Simulation summary

We ran r2SCAN+D3(BJ) on InAuTe₂ (Pbcn) and found that its calculated largest spacing between adjacent energy levels near the Fermi level is 1.351 eV and its calculated highest occupied to lowest unoccupied eigenvalue gap is 1.351 eV.

We ran HSE06 on a neutral K monovacancy (V_K) in CoBaKH₆ (F-43m) (36-atom host supercell) (remark: doubtful: the run may have ended in a false, metastable or unconverged electronic or spin state) and found that its calculated largest spacing between adjacent energy levels near the Fermi level is 2.255 eV, its calculated highest occupied to lowest unoccupied eigenvalue gap is 2.255 eV and its largest on-site spin moment is 0.291 Bohr magnetons.